W5S7Se3, N substituting for S (site 3 of 7) in a sheet, 1 in 14 | hybrid DFT (HSE06) | computed widest gap near the Fermi level 1.364 eV | computed gap between filled and empty levels 0.000 eV
TaTi2SiC4 (11-20) (#156), t_film = 8.2 Å | DFT (r2SCAN) | surface energy 1.98 J/m²
Cs4HF3 (#221), neutral Cs vacancy (next to 6 F), supercell of 32 atoms | AM05 (remark: doubtful: the run may have ended in a false, metastable or unconverged electronic or spin state) | computed widest gap near the Fermi level 3.793 eV
potassium bismuth oxide (KBiO2) (#15) | DFT (r2SCAN) | formation energy -1.49 eV per atom
La3PAs2 (Immm) | hybrid DFT (HSE06) (remark: doubtful: the gap is so narrow that the bands may be crossed or inverted) | computed band gap 0.03 eV
Ga3SiCP2N (Pm) | PET-OMat-S (machine-learned potential) | shear modulus (Hill average) 70.87 GPa | Young's modulus (Hill average) 176.1 GPa | highest zone-centre vibration of the computed cell 609.9 cm⁻¹ | energy of mixing from Ga3SiCN3 and Ga3SiCP3 in the Pm structure 80.65 meV/atom | Poisson's ratio (Hill average) 0.242 | Vickers hardness (empirical estimate) 10.70 GPa
BaO2F (R3m), neutral O vacancy (5-fold site), 32-atom cell, from the pure elements | DFT (PBEsol) | formation energy 0.98 eV
Zr3CuAl3Si2 (P-62m), (10-10) surface, 11.6 Å film | hybrid DFT (HSE06) | density of states within about 0.2 eV of the Fermi level 0.410 states/eV per atom
CdF2 (P42/mnm), (110) surface, 18.1 Å film | hybrid DFT (HSE06) | ionization potential 9.29 eV [experimental value: CdF2 (Fm-3m): ionisation energy 11.7 eV (photoemission threshold, UPS)]
barium zinc oxide (Ba4ZnO) (#63) | MS-PBEl | density of states within about 0.4 eV of the Fermi level 0.934 states/eV per atom
FeCo2Pt intermetallic (#123), substitutional Zn impurity at the Fe site, 12.5% Zn-doped | DFT (r2SCAN) | density of states within about 0.4 eV of the Fermi level 0.703 states/eV per atom | spin polarisation near the Fermi level -64.92 % | net spin moment of the cell 53.44 μB | largest spin moment on one atom 3.087 μB
rubidium indium arsenide (RbInAs) (#12), substitutional Pb impurity at the In site, 1/12 substitution | DFT (LDA) (remark: doubtful: it includes the strain energy of another functional's geometry) | substitution energy 0.81 eV
cadmium mercury telluride (Cd3Hg4Te7) (#8) | r2SCANh | computed widest gap near the Fermi level 0.599 eV | computed gap between filled and empty levels 0.599 eV
strontium palladium phosphide (SrPdP) (#198), (001) face, t_film = 6.4 Å | r2SCAN+SOC (remark: doubtful: it includes the strain energy of another functional's geometry) | surface energy 1.00 J/m²
CdZn3S3Te (010) (#8), t_film = 5.9 Å | hybrid DFT (HSE06) | surface energy 0.24 J/m²
Ti3Si2Ge4 (#5) | r2SCAN-L (remark: doubtful: it includes the strain energy of another functional's geometry) | energy of mixing from TiSi2 and TiGe2 in the P6222 structure 21.20 meV/atom
Ti3Ag (P4/nmm), (100) surface, 8.6 Å film | SCAN+rVV10 (remark: doubtful: it includes the strain energy of another functional's geometry) | surface energy 2.10 J/m²
Hf2Zr2NbS10 (P3m1), Se substituting for S (site 4 of 10), 1 in 30 | HISS | density of states within about 0.4 eV of the Fermi level 0.143 states/eV per atom
PtAg7 intermetallic (#225), neutral Pt vacancy, supercell of 32 atoms | DFT (PBEsol) | density of states within about 0.4 eV of the Fermi level 0.274 states/eV per atom
La3As2S (#71) | DFT (PBEsol) | lowest optical phonon at the zone centre (negative if imaginary) 90.91 cm⁻¹
Rh2NiAl intermetallic (#123) | DFT (PBEsol) | density of states within about 0.4 eV of the Fermi level 0.997 states/eV per atom
strontium lead fluoride (SrPb2F6) (#71), (001) face, t_film = 12.4 Å | hybrid DFT (HSE06) | computed smallest direct gap 6.069 eV
Ti3Se (Pm-3n) | MS2 | density of states within about 0.4 eV of the Fermi level 1.262 states/eV per atom
molybdenum ruthenium cobalt silicide (MoRuCoSi3) (#160), substitutional Mn impurity at the Mo site (4-fold site), 1/6 substitution | DFT (r2SCAN) | density of states within about 0.4 eV of the Fermi level 0.338 states/eV per atom